formula & case & theory & remark & core-level Zr 3d5/2 binding energy (from the vacuum level of the adsorbate-free surface, calibrated to one measured line) [eV] \\
\hline
bare ($\bar{1}$11) surface of monoclinic ZrO$_2$ & surface Zr atom (bonded to 6 O, and to Si of the adsorbate; 0.9 Å below the adsorbate-free surface's top heavy atom) beside reacted Si2H6 (split into SiH3 (on O) and SiH3 (on Zr)), surface coverage 0.75 nm⁻² & HSE06 ΔSCF on r2SCAN+rVV10 geometries & its lab check passed, but had no case like this; its calibration, in a metal, may not carry over; other products may be lower; less sure for a transition metal in a compound & 186.30 \\